Computed values

SnHfS3Se, 2D sheet by HSE06 hybrid DFT (remark: doubtful: it includes the strain energy of another functional's geometry) => energy of mixing from Sn2S3Se and Hf2S3Se as such sheets 56.04 meV/atom